Q: What does GGA-PBE give for the (100) Li3PS2Se2 surface [P-421m, tetragonal] (6.2 Å thick film)?
A: The average nearest-neighbour interatomic distance is 2.243 angstrom, the film thickness measured between the outermost atomic centers is 5.735 angstrom and the shortest interatomic contact is 2.037 angstrom.

Q: What does GGA-PBEsol give for the (010) orthorhombic tungsten hemicarbide surface (6.0 Å thick film)?
A: The average nearest-neighbour interatomic distance is 2.069 angstrom, the film thickness measured between the outermost atomic centers is 4.666 angstrom and the shortest interatomic contact is 2.037 angstrom.

Q: What does GGA-PBE give for a (11-20) slab of hafnium niobium carbide HfNbC2 [R-3m, rhombohedral] (9.7 Å thick film)?
A: The average nearest-neighbour interatomic distance is 2.177 angstrom, the film thickness measured between the outermost atomic centers is 7.964 angstrom and the shortest interatomic contact is 2.089 angstrom.

Q: What does GGA-PBEsol give for a (11-20) slab of RhCo intermetallic [P-6m2, hexagonal] (3.9 Å thick film)?
A: The average nearest-neighbour interatomic distance is 2.376 angstrom, the film thickness measured between the outermost atomic centers is 2.549 angstrom and the shortest interatomic contact is 2.211 angstrom.

Q: What does r2SCAN meta-GGA give for a (001) slab of CaAg intermetallic [Cmcm, orthorhombic] (4.6 Å thick film)?
A: The average nearest-neighbour interatomic distance is 2.915 angstrom, the film thickness measured between the outermost atomic centers is 2.291 angstrom and the shortest interatomic contact is 2.779 angstrom.

Q: What does GGA-PBEsol give for a (110) film of NiAl (about 10 Å thick, with In for the outermost Al)?
A: The average nearest-neighbour interatomic distance is 2.449 angstrom, the separation of the outermost nuclei along the surface normal is 9.052 angstrom and the nearest-neighbour separation between a substitutional atom and the host film is 2.553 angstrom.

Task: estimate the rev-vdW-DF2 result for a two-dimensional (2D) nanosheet of BN (boron nitride) [Fmm2, orthorhombic] (3L).
Answer: average nearest-neighbour interatomic distance 1.449 angstrom, separation of the outermost nuclei along the surface normal 6.617 angstrom and average layer-to-layer distance 3.308 angstrom

Q: What does GGA-PBEsol give for a (100) slab of manganese cobalt arsenide MnCoAs [P4/nmm, tetragonal] (9.0 Å thick film)?
A: The average nearest-neighbour interatomic distance is 2.357 angstrom, the film thickness measured between the outermost atomic centers is 7.470 angstrom and the shortest interatomic contact is 2.302 angstrom.

Task: estimate the GGA-PBEsol result for the (100) surface of CrMn2Se3 [Immm] (3.7 Å film).
Answer: average nearest-neighbour interatomic distance 2.470 angstrom, film thickness measured between the outermost atomic centers 4.075 angstrom and shortest interatomic contact 2.462 angstrom

Task: estimate the DFT-LDA result for a (010) slab of CdSb (cadmium monoantimonide) [Pbca, orthorhombic] (12.2 Å thick film).
Answer: average nearest-neighbour interatomic distance 2.762 angstrom, film thickness measured between the outermost atomic centers 10.13 angstrom and shortest interatomic contact 2.731 angstrom

Task: estimate the GGA-PBE result for a (010) slab of hafnium oxide Hf3O8 [Cmmm, orthorhombic] (5.6 Å thick film).
Answer: average nearest-neighbour interatomic distance 2.031 angstrom, film thickness measured between the outermost atomic centers 5.021 angstrom and shortest interatomic contact 1.988 angstrom

Q: What does GGA-PBE give for a (010) slab of MgSiAs2 (magnesium silicon arsenide) [Pna21, orthorhombic] (8.4 Å thick film)?
A: The average nearest-neighbour interatomic distance is 2.401 angstrom, the film thickness measured between the outermost atomic centers is 7.230 angstrom and the shortest interatomic contact is 2.250 angstrom.

Task: estimate the GGA-PBEsol result for the (100) surface of FeNiB2 [Pmn21] (9.2 Å film) (remark: doubtful).
Answer: average nearest-neighbour interatomic distance 1.933 angstrom, film thickness measured between the outermost atomic centers 7.710 angstrom and shortest interatomic contact 1.797 angstrom

Q: What does GGA-PBEsol give for the (11-20) 1H-CaAlSi surface (6.3 Å thick film)?
A: The average nearest-neighbour interatomic distance is 2.658 angstrom, the film thickness measured between the outermost atomic centers is 4.356 angstrom and the shortest interatomic contact is 2.416 angstrom.

Q: What does GGA-PBE give for the (001) cubic vanadium(IV) carbide surface (12.5 Å thick film)?
A: The average nearest-neighbour interatomic distance is 2.020 angstrom, the film thickness measured between the outermost atomic centers is 10.49 angstrom and the shortest interatomic contact is 1.929 angstrom.

Task: estimate the GGA-PBEsol result for a thin (110)-oriented layer of InSb (indium monoantimonide) (around 12 angstroms thick, outermost antimony swapped out for arsenic).
Answer: average nearest-neighbour interatomic distance 2.730 angstrom, separation of the outermost nuclei along the surface normal 9.285 angstrom and nearest-neighbour separation between a substitutional atom and the host film 2.653 angstrom

Task: estimate the r2SCAN meta-GGA result for the (11-20) surface of Al2O3 [R3m] (9.0 Å film).
Answer: average nearest-neighbour interatomic distance 1.793 angstrom, film thickness measured between the outermost atomic centers 8.614 angstrom and shortest interatomic contact 1.695 angstrom

Q: What does GGA-PBE give for a thin (110)-oriented layer of manganese platinum antimonide MnPtSb (around 11 angstroms thick, outermost manganese swapped out for scandium)?
A: The average nearest-neighbour interatomic distance is 2.662 angstrom, the separation of the outermost nuclei along the surface normal is 9.332 angstrom and the nearest-neighbour separation between a substitutional atom and the host film is 2.703 angstrom.

Task: estimate the DFT-LDA result for the (100) surface of In2Al5 [C2/m] (8.9 Å film).
Answer: average nearest-neighbour interatomic distance 2.800 angstrom, film thickness measured between the outermost atomic centers 8.111 angstrom and shortest interatomic contact 2.715 angstrom

Q: What does GGA-PBE give for a (11-20) slab of cobalt nickel silicide Co2NiSi6 [P-3m1, trigonal] (5.7 Å thick film)?
A: The average nearest-neighbour interatomic distance is 2.303 angstrom, the film thickness measured between the outermost atomic centers is 3.885 angstrom and the shortest interatomic contact is 2.282 angstrom.

Task: estimate the GGA-PBEsol result for a (11-20) slab of scandium aluminum nitride ScAlN2 [P3m1, trigonal] (10.0 Å thick film).
Answer: average nearest-neighbour interatomic distance 1.905 angstrom, film thickness measured between the outermost atomic centers 8.595 angstrom and shortest interatomic contact 1.811 angstrom

Q: What does GGA-PBEsol give for a (110) slab of ScZrGa2 intermetallic [Pmmm, orthorhombic] (7.2 Å thick film)?
A: The average nearest-neighbour interatomic distance is 2.821 angstrom, the film thickness measured between the outermost atomic centers is 5.002 angstrom and the shortest interatomic contact is 2.755 angstrom.

Task: estimate the GGA-PBEsol result for a (010) slab of SrCaPt2Cd intermetallic [Imm2, orthorhombic] (5.8 Å thick film).
Answer: average nearest-neighbour interatomic distance 2.727 angstrom, film thickness measured between the outermost atomic centers 4.788 angstrom and shortest interatomic contact 2.531 angstrom

Q: What does PBE+D3(BJ) give for a two-dimensional (2D) nanosheet of NbMo2S3Se3 [Cm, monoclinic] (1-layer)?
A: The average nearest-neighbour interatomic distance is 2.451 angstrom, the separation of the outermost nuclei along the surface normal is 3.495 angstrom, the lattice constant a is 3.285 angstrom and the lattice constant b is 17.00 angstrom.

Q: What does GGA-PBE give for the (0001) ilmenite-type zinc tin trioxide surface (9.5 Å thick film)?
A: The average nearest-neighbour interatomic distance is 2.002 angstrom, the film thickness measured between the outermost atomic centers is 7.443 angstrom and the shortest interatomic contact is 1.914 angstrom.

Q: What does r2SCAN meta-GGA give for the (010) surface of Sn3SeTe2 [C2/m] (19.7 Å film)?
A: The average nearest-neighbour interatomic distance is 2.958 angstrom, the film thickness measured between the outermost atomic centers is 17.87 angstrom and the shortest interatomic contact is 2.819 angstrom.

Q: What does GGA-PBEsol give for the (10-10) surface of ZrN [P63/mmc] (11.0 Å film)?
A: The average nearest-neighbour interatomic distance is 2.234 angstrom, the film thickness measured between the outermost atomic centers is 9.607 angstrom and the shortest interatomic contact is 2.189 angstrom.

Q: What does GGA-PBEsol give for a (010) slab of titanium palladium silicide TiPdSi2 [P21/m, monoclinic] (7.0 Å thick film)?
A: The average nearest-neighbour interatomic distance is 2.418 angstrom, the film thickness measured between the outermost atomic centers is 5.646 angstrom and the shortest interatomic contact is 2.318 angstrom.

Task: estimate the GGA-PBE result for a (100) slab of Ag2CuSn intermetallic [Pmn21, orthorhombic] (4.7 Å thick film).
Answer: average nearest-neighbour interatomic distance 2.795 angstrom, film thickness measured between the outermost atomic centers 2.491 angstrom and shortest interatomic contact 2.769 angstrom

Task: estimate the r2SCAN+D3(BJ) result for a two-dimensional (2D) nanosheet of SrSbSe2F [P4/nmm, tetragonal] (1-layer).
Answer: average nearest-neighbour interatomic distance 2.582 angstrom, separation of the outermost nuclei along the surface normal 11.25 angstrom and lattice constant a 4.072 angstrom

Q: What does GGA-PBEsol give for a thin (001)-oriented layer of Pt2GeSi (film thickness ~7 Å, plane indexed on the ordered lattice, Pb replacing the outermost Ge atoms)?
A: The average nearest-neighbour interatomic distance is 2.442 angstrom, the separation of the outermost nuclei along the surface normal is 6.661 angstrom and the nearest-neighbour separation between a substitutional atom and the host film is 2.893 angstrom.

Q: What does GGA-PBEsol give for the (110) surface of CaGeN2 [I-42d] (7.7 Å film)?
A: The average nearest-neighbour interatomic distance is 1.948 angstrom, the film thickness measured between the outermost atomic centers is 6.494 angstrom and the shortest interatomic contact is 1.754 angstrom.